rutile TiO2, Ni-on-Ti substitution, charge -1, spin 1/2, about C2h symmetry, nucleus: Ni with 6 O at 1.91 to 2.05 Å, part of the defect and with the most spin
functional: HSE
remark: transition-metal guests' couplings missed their lab check; much of the isotropic part may be the PAW potential's error; the orbital term is left out, and may be large
A_iso(⁶¹Ni): 47.7 MHz